Computed values

| formula | space group | functional | calculated E_gap [eV] | experiment |
|---|---|---|---|---|
| monoclinic Cs2SbBrCl4 | No. 8 | HSE06 | 3.8 | - |
| cubic spinel ZnAl2S4 | - | HSEsol | 3.4 | band gap 3.42 eV (spinel) |
| Fe2SeS3 | Pc | HSE06 | 1.9 | - |
| orthorhombic RbKPd2F6 | No. 31 | r²SCAN | 1.9 | - |
| rhombohedral Na2Pd3Pb4 | No. 166 | r²SCAN | 0.0 | - |
| trigonal Ba2ZnF6 | No. 164 | PBE | 5.7 | - |
| alpha-LiAlO2 | - | HSE06 | 8.4 | - |
| hexagonal BaMgSi | No. 189 | r²SCAN | 0.0 | - |